Computed values

Compound	Space group	Case	Method	Remark	Result
dipalladium silicide (Pd2Si)	P-62m, No. 189	Ti diffusion via vacancies, substitutional on the Pd site, paired with a Pd vacancy, chemical potentials limited by the elemental phases or spontaneous vacancy formation, competing compounds neglected	optB86b-vdW on r²SCAN geometries	the same calculation in r2SCAN missed its lab check; diffusion in real samples may be far faster	activation energy of diffusion with equilibrium vacancies (Pd-rich) 3.00 eV; activation energy of diffusion with equilibrium vacancies (Si-rich) 1.99 eV
wolfram (W)	Im-3m, No. 229	Rh diffusion via vacancies, substitutional on the W site, paired with V_W	PBEsol on r²SCAN geometries	the same calculation in r2SCAN missed its lab check on differences between solutes	activation energy of diffusion with equilibrium vacancies 4.50 eV; activation energy of diffusion at a fixed vacancy concentration 1.09 eV
Ru2Al3	I4/mmm, No. 139	Sn diffusion via vacancies, solute Sn substituted for Ru plus an Ru vacancy as the starting pair, whose minimum-energy configuration has Sn on the Al site, rich conditions bounded by the pure elements or by vacancies forming spontaneously, ignoring competing phases	PBEsol on r²SCAN geometries	the same calculation in r2SCAN missed its lab check; an upper bound; diffusion in real samples may be far faster	activation energy of diffusion with equilibrium vacancies (Ru-rich) 5.43 eV; activation energy of diffusion with equilibrium vacancies (Al-rich) 3.75 eV
tantalum(III) nitride (TaN)	P-6m2, No. 187	Fe diffusion via vacancies, substitutional on the Ta site, paired with a Ta vacancy, chemical potentials limited by the elemental phases or spontaneous vacancy formation, competing compounds neglected	DFT (r2SCAN)	this method missed its lab check; diffusion in real samples may be far faster	activation energy of diffusion with equilibrium vacancies (Ta-rich) 6.34 eV; activation energy of diffusion with equilibrium vacancies (N-rich) 3.69 eV
columbium carbide (NbC)	Fm-3m, No. 225	Ca diffusion via vacancies, substitutional on the Nb site, paired with a Nb vacancy, chemical potentials limited by the elemental phases or spontaneous vacancy formation, competing compounds neglected	DFT (r2SCAN)	this method missed its lab check; diffusion in real samples may be far faster	activation energy of diffusion with equilibrium vacancies (Nb-rich) 8.07 eV; activation energy of diffusion with equilibrium vacancies (C-rich) 8.00 eV
titanium(III) nitride (TiN)	Fm-3m, No. 225	Sb diffusion via vacancies, substitutional on the N site, paired with a N vacancy, chemical potentials limited by the elemental phases or spontaneous vacancy formation, competing compounds neglected	optB86b-vdW on r²SCAN geometries	the same calculation in r2SCAN missed its lab check; diffusion in real samples may be far faster	activation energy of diffusion with equilibrium vacancies (Ti-rich) 2.82 eV; activation energy of diffusion with equilibrium vacancies (N-rich) 5.33 eV
Ni2Al3	P-3m1, No. 164	Ta diffusion via vacancies, substitutional on the Al site, paired with an Al vacancy, chemical potentials limited by the elemental phases or spontaneous vacancy formation, competing compounds neglected	DFT (r2SCAN)	this method missed its lab check; diffusion in real samples may be far faster	activation energy of diffusion with equilibrium vacancies (Ni-rich) 2.79 eV; activation energy of diffusion with equilibrium vacancies (Al-rich) 3.86 eV
metallic silver (Ag)	Fm-3m, No. 225	Li diffusion via vacancies, substitutional on the Ag site, paired with V_Ag	optB86b-vdW on r²SCAN geometries	the same calculation in r2SCAN missed its lab check on differences between solutes	activation energy of diffusion with equilibrium vacancies 1.56 eV; activation energy of diffusion at a fixed vacancy concentration 0.61 eV